{"compound": "Co(CH₂CHCH₂)(CO) on the mixed aluminum/cobalt-terminated CoAl (110) surface", "method": "rev-vdW-DF2", "shortest bond from adsorbate Co to surface Al [Å]": 2.24, "shortest bond from adsorbate Co to surface Co [Å]": 2.55, "shortest bond from adsorbate C to surface Co [Å]": 1.88, "shortest bond from adsorbate C to surface Al [Å]": 2.29, "longest Co-C bond length within the adsorbate [Å]": 2.05, "Co-H bond length within the adsorbate [Å]": 1.67}
{"compound": "CoCp(CO)2 adsorbed on bare RuAl(110)", "system": "coverage 1.00 per nm², intact", "method": "r2SCAN+rVV10", "shortest bond from adsorbate Co to surface Al [Å]": 2.54, "shortest bond from adsorbate C to surface Ru [Å]": 1.97, "shortest bond from adsorbate C to surface Al [Å]": 2.26, "shortest bond from adsorbate O to surface Ru [Å]": 2.25, "largest change in Co-C bond length on adsorption [Å]": 0.272, "largest change in C-O bond length on adsorption [Å]": 0.089}